Q: What does DFT-HSE06 give for the (001) facet of KNaSe$_2$Zn (#15) (5.4-Å-thick slab)?
A: The E$_{surf}$ is 0.26 J m⁻².

Task: estimate the DFT-r2SCAN result for the (0001) facet of Mo$_2$V$_2$W (#166) (8.9-Å-thick slab).
Answer: electronic density of states near the Fermi level (within about 0.2 eV) 0.897 states/eV per atom

In the lab, Mn3Si (Fm-3m) shows an ordered moment of 0.2 μB (Heusler type, for Mn, Mn II site, approximate).
Task: estimate the HSEsol result for Mn$_3$Si (#225).
Answer: electronic density of states near the Fermi level (within about 0.4 eV) 0.316 states/eV per atom, spin polarisation in the vicinity of the Fermi level -90.94 % and largest local spin magnetic moment μ$_{spin}$ 1.161 μB

Task: estimate the DFT-r2SCAN result for the (010) facet of AgAuNi$_2$Sn$_4$ (#12) (10.2-Å-thick slab).
Answer: workfunction 4.55 eV

Q: What does HSEsol give for the (110) surface of Ti3W2Zn (P4/mmm) (9.0 Å film)?
A: The electronic density of states near the Fermi level (within about 0.2 eV) is 0.866 states/eV per atom.

Q: What does HISS give for the (001) facet of Ge$_2$InKO$_6$ (#15) (5.4-Å-thick slab)?
A: The IP is 7.69 eV.

Task: estimate the DFT-HSE06 result for a Zn$_\text{Ga}$ center (next to 12 Fe) in Fe$_7$Ga$_3$ (#2) (1 out of 9).
Answer: electronic density of states near the Fermi level (within about 0.4 eV) 0.370 states/eV per atom, spin polarisation in the vicinity of the Fermi level -36.05 %, net magnetic moment of the simulation cell (spin only) 56.19 μB and largest local spin magnetic moment μ$_{spin}$ 2.911 μB

Q: What does DFT-PBEsol give for KLaO$_6$Zr$_2$ (#12)?
A: The formation energy from the elements is -3.18 eV/atom.

Task: estimate the DFT-r2SCAN result for the (100) facet of BaPt$_2$Zn$_4$ (#136) (11.8-Å-thick slab).
Answer: electronic density of states near the Fermi level (within about 0.2 eV) 0.334 states/eV per atom

Task: estimate the rVV10 result for a two-dimensional crystal of ordered W$_{0.4}$Mo$_{0.6}$S$_{1.8}$Se$_{0.2}$ (#8) (2 monolayers) (remark: doubtful).
Answer: electron affinity χ 4.22 eV

Task: estimate the r²SCAN+SOC result for the (100) surface of YTi2Ir2 (I4/mmm) (4.2 Å film).
Answer: electronic density of states near the Fermi level (within about 0.2 eV) 1.026 states/eV per atom

Q: What does HSE12 give for the (110) facet of double perovskite CaF$_6$He$_2$Zr (12.1-Å-thick slab)?
A: The electron affinity χ is 2.12 eV.

Task: estimate the vdW-DF3-opt1 result for Hg5ZnS6 (P3m1).
Answer: computed energy gap between occupied and unoccupied states 0.000 eV

Q: What does DFT-HSE06 give for the (100) facet of CdSn$_4$Te$_5$ (#79) (9.8-Å-thick slab) (remark: doubtful: it includes the strain energy of another functional's geometry)?
A: The E$_{surf}$ is 0.20 J m⁻².

Q: What does DFT-PBEsol give for Cu$_5$GePd$_6$ (#65)?
A: The Debye temperature (elastic) is 292.5 K.

Q: What does DFT-PBEsol give for a Va$_\text{Rh}^{×}$ center (next to 10 Ni and 2 Rh) in Ni$_5$Rh$_3$ (#119) (32-atom supercell)?
A: The electronic density of states near the Fermi level (within about 0.4 eV) is 1.646 states/eV per atom, the spin polarisation in the vicinity of the Fermi level is -22.50 %, the net magnetic moment of the simulation cell (spin only) is 16.49 μB and the largest local spin magnetic moment μ$_{spin}$ is 0.721 μB.

Task: estimate the DFT-PBEsol result for HfPdSi (#11).
Answer: electronic density of states near the Fermi level (within about 0.4 eV) 0.315 states/eV per atom

Q: What does BEEF-vdW give for Ni7As2Te (I4/mmm)?
A: The electronic density of states near the Fermi level (within about 0.2 eV) is 0.694 states/eV per atom.

Q: What does DFT-r2SCAN give for the (100) facet of Ge$_2$PdY$_2$ (#127) (6.8-Å-thick slab)?
A: The nearest-neighbor distance averaged over all atoms is 2.739 angstrom, the extent of the slab's atomic coordinates along the surface normal is 5.763 angstrom and the minimum nearest-neighbour distance is 2.555 angstrom.

Task: estimate the r²SCAN+D3(BJ)-ATM result for the (001) facet of GeMg$_2$O$_4$ (#70) (5.4-Å-thick slab).
Answer: electron affinity χ 3.33 eV

Task: estimate the DFT-PBEsol result for the (010) facet of CuLaNiY (#38) (11.3-Å-thick slab).
Answer: computed energy band gap 0.00 eV

Task: estimate the DFT-r2SCAN result for Ru substituting for Rh (site 2 of 3) in La2Rh4NiAs3 (C222) (1 in 12).
Answer: substitution energy 0.32 eV

Q: What does DFT-PBEsol give for a Va$_\text{O}^{×}$ center (next to 2 Ru) in Ba$_3$LiO$_9$Ru$_2$ (#164) (30-atom cell, chemical potentials of the pure elements)?
A: The formation enthalpy is 3.13 eV.

Q: What does WC give for a Va$_\text{Hf}^{×}$ center in BiCuHfS$_4$ (#74) (28-atom supercell)?
A: The net magnetic moment of the simulation cell (spin only) is 0.007 μB and the largest local spin magnetic moment μ$_{spin}$ is 0.001 μB.